| formula | space group | system | theory | result |
|---|---|---|---|---|
| monoclinic ordered InGaS2.5Se0.5 | C2 | - | r2SCAN | lowest optical phonon frequency at Γ (imaginary shown as negative) 58.72 cm-1 |
| tetragonal NaTiSe2 | I-4m2 | - | HSE06 | lowest optical phonon frequency at Γ (imaginary shown as negative) 43.02 cm-1 |
| hexagonal YPd2Al | P63/mmc | - | PET-OMAD-S (machine-learned potential) | lowest optical phonon frequency at Γ (imaginary shown as negative) 78.04 cm-1 |
| InAsO4 | Cmcm | - | PBEsol | lowest optical phonon frequency at Γ (imaginary shown as negative) 85.32 cm-1; mean clamped-ion dielectric constant 3.795; isotropic average of the lattice thermal conductivity tensor at 300 K 8.751 W/mK; average lattice thermal conductivity of the isotopically pure crystal at 300 K 8.758 W/mK; isotropically averaged refractive index n(λ → ∞) 1.948 |
| InSiS3 | P-31m | +1% biaxial strain in the (0001) plane, other dimensions held | rVV10 | lowest optical phonon frequency at Γ (imaginary shown as negative) 44.87 cm-1 |
| tetragonal Sc2AlN3 | I4/mmm | - | HSE06 | lowest optical phonon frequency at Γ (imaginary shown as negative) 59.54 cm-1 |
| cubic HfPdAgAl | F-43m | at 5 GPa | r2SCAN | lowest optical phonon frequency at Γ (imaginary shown as negative) 109.5 cm-1 |
| CaGaH5 | P21 | +1% biaxial strain in the (001) plane | SevenNet-l3i5 (machine-learned potential) | lowest optical phonon frequency at Γ (imaginary shown as negative) 55.26 cm-1 |
| tetragonal AgLaCuGa2 | I-4m2 | - | PBEsol | lowest optical phonon frequency at Γ (imaginary shown as negative) 37.40 cm-1 |
| tetragonal ordered In0.4Al0.6N | I-4m2 | - | PBEsol | lowest optical phonon frequency at Γ (imaginary shown as negative) 87.53 cm-1 |
| LiZn2ScSe4 | I-42m | at 0.5 GPa | PET-OMat-S (machine-learned potential) | lowest optical phonon frequency at Γ (imaginary shown as negative) 66.48 cm-1 |
| cubic PtAg3 | Pm-3m | +2% biaxial strain in the (111) plane, other dimensions held | PBEsol | lowest optical phonon frequency at Γ (imaginary shown as negative) 105.6 cm-1 |
| trigonal ordered HfSSe0.5Te0.5 | P3m1 | - | rVV10 | lowest optical phonon frequency at Γ (imaginary shown as negative) 20.89 cm-1 |
| FeB-type HfSi | Pnma | +1% biaxial strain in the (100) plane | r2SCAN | lowest optical phonon frequency at Γ (imaginary shown as negative) 106.7 cm-1 |
| AlB2-type ScB2 | P6/mmm | -1.6% biaxial strain in the (0001) plane | r2SCAN | lowest optical phonon frequency at Γ (imaginary shown as negative) 424.5 cm-1 |
| orthorhombic Ta5Al | Cmmm | - | HSE06 | lowest optical phonon frequency at Γ (imaginary shown as negative) 68.61 cm-1 |